Simulation summary

| compound | symmetry | case | method | result |
|---|---|---|---|---|
| ordered BiSbSe1.5Te1.5 | Cm | 2D sheet, 2-layer slab | PBE+D3(BJ) | energy of cleavage 0.5 J/m2 |
| Ge2SiC | Cm | neutral C vacancy (site 1 of 2), 32-atom cell, from the pure elements | PET-MAD-S 1.6 (machine-learned potential) | formation enthalpy 1.0 eV |
| AgBiSCl2 | Cmcm | (100)-oriented surface, 6.0 Å slab | PBEsol | E_vac − E_VBM 6.1 eV |
| GeBiSbTe4 | C2/m | - | rev-vdW-DF2 | density 6.816 g/cm3; mean nearest-neighbour distance 3.012 Å; cell parameter a 27.57 Å; b 4.324 Å; unit-cell parameter c 7.504 Å; conventional unit-cell parameter β 95.34 ° |